| formula | symmetry | case | method | remark | result |
|---|---|---|---|---|---|
| GaNiFe2 | I4/mmm, tetragonal | point defect Hg(Ga), 1 in 9 | mBEEF | doubtful: it includes the strain energy of another functional's geometry | substitution energy 1.89 eV |
| Cu4U2As5 | I4/mmm, tetragonal | - | DFT-PBEsol | - | N(E) within ~0.4 eV of EF 1.080 states/eV per atom; spin polarization P close to the Fermi level 63.65 %; max. atomic spin moment ms 1.602 μ_B |
| Ca6Ag16N | Im-3m | neutral Ca vacancy, 46-atom cell, from the pure elements | PET-OMat-S (machine-learned potential) | - | E_f 1.81 eV |
| PbB2Se4 (100) surface | I422, tetragonal | 11.1 Å film | HISS+SOC | - | electron affinity χ 4.58 eV |
| Cu2As2ClF9 | P1, triclinic | middle pair | TM | not the ground state; doubtful: the moment doesn't fit the electron count, so bands are partly filled on this k-mesh | net magnetic moment of the simulation cell (spin only) 2.194 μ_B; max. atomic spin moment ms 0.708 μ_B |
| Sn2GeTe4 | P-1, triclinic | neutral point defect V(Te) (5-fold site), 35-atom cell | r2SCAN+rVV10+SOC | - | N(E) within ~0.4 eV of EF 0.374 states/eV per atom |
| Rh2NiAl | P4/mmm | Si substituting for Al, 1 in 8 | DFT-PBEsol | doubtful: the average over energy may be far from the value at the Fermi level itself, and can even change the other way | N(E) within ~0.4 eV of EF 0.993 states/eV per atom |
| GaPdLa | P-62m, hexagonal | point defect In(Pd) (next to 3 Ga and 6 La), 11.1% In | DFT-PBEsol | - | N(E) within ~0.4 eV of EF 0.613 states/eV per atom |
| SiS2 | - | Ga substituting for Si in a sheet, 11.1% Ga | r2SCAN+rVV10 | - | vacuum work function 6.59 eV |
| Ru3Ca2O8 (110) surface | C2/m, monoclinic | 14.9 Å film | DFT-r2SCAN | - | vacuum work function 4.41 eV |
| Al5Co4V | P4/mmm, tetragonal | neutral point defect v(V), 40-atom cell, from the pure elements | PET-OMat-S (machine-learned potential) | - | E_f 1.47 eV |
| IrCa4 | I41/amd, tetragonal | - | PET-MAD-S 1.6 (machine-learned potential) | - | GH 17.36 GPa; VRH Young's modulus 43.70 GPa; C11 66.24 GPa; C12 17.08 GPa; C13 19.25 GPa; C33 37.02 GPa |